Calculated properties

fluorine at the Σ27 (115)[1-10] symmetric tilt grain boundary in fcc Cu, 1.0 solute atoms per nm² by PBEsol (remark: the same calculation in r2SCAN missed its lab check; may depend on the cell's size) → segregation energy at the most favorable segregation site, referenced to the lowest-energy bulk Cu site (negative means segregation is favorable) -0.36 eV